Al5P3As2 [I-4m2] by PBEsol (remark: doubtful: it includes the strain energy of another functional's geometry) → enthalpy of formation -0.51 eV/atom